1. Sc₂Zr₇O₂N₈ (R3̄m): r2SCAN B_0 214 GPa
2. KHTeO₃ (P2₁/c): r2SCAN+rVV10 magnetic moment per atom 0.00 Bohr magnetons per atom
3. Co2VGa (Fm-3m): r2SCAN modulus of rigidity (G) 108 GPa, Young's modulus of elasticity 277 GPa
4. LiCu3BeSi2SeS6 (Cc): HSE06 magnetic moment per atom 0.00 Bohr magnetons per atom